First-principles data

Ti2WC2N [P63/mmc, hexagonal] was studied in r2SCAN, where its magnetic moment per atom equals 0.0 Bohr magnetons per atom.
PdAsS [Pnma, orthorhombic] was studied in r2SCAN, where its magnetic moment per atom equals 0.0 Bohr magnetons per atom.